Calculations on a freestanding (-111)-oriented monoclinic HfO2 (P21/c) thin film with a thickness of 6 cation layers (La-doped in the top cation layer, 2 La on Hf sites and 1 oxygen vacancy per 44 Å², unpassivated) with PBEsol on r²SCAN+rVV10 geometries (remark: the same calculation in r2SCAN+rVV10 missed its lab check) yield a La segregation energy with respect to the middle of the slab (negative values favour segregation) of -1.530 eV per La.
With r²SCAN on r²SCAN+rVV10 geometries, we obtain for a substrate-free ZrO2 film 6 cation layers thick, cut parallel to the (101) plane of the tetragonal P42/nmc crystal (indexed on a 3.6 × 3.6 × 5.2 Å cell, bare, doped with 1 La for Zr and 1 interstitial H per 45 Å² cell, dopants in the second cation layer) (remark: the same calculation in r2SCAN+rVV10 missed its lab check) a La segregation energy with respect to the middle of the slab (negative values favour segregation) of -0.321 eV per La.
Calculations on a free-standing (-111) film of 6 cation layers cut from monoclinic (P21/c) Hf0.5Zr0.5O2 (Hf and Zr in alternate planes, bare, doped with 2 La for Hf and 1 O vacancy per 44 Å² cell, dopants in the outermost cation layer) with r²SCAN+rVV10 (remark: this method missed its lab check) yield a La segregation energy with respect to the middle of the slab (negative values favour segregation) of -1.502 eV per La.